{"formula": "Hg2Zn3S5", "sg": "R3m", "case": "+2% uniaxial strain along [11-20], other dimensions held", "xc": "MS0", "calculated E_g [eV]": 0.86}
{"formula": "InGa4P3As2", "sg": "R3m", "xc": "DFT-LDA", "calculated E_g [eV]": 0.68}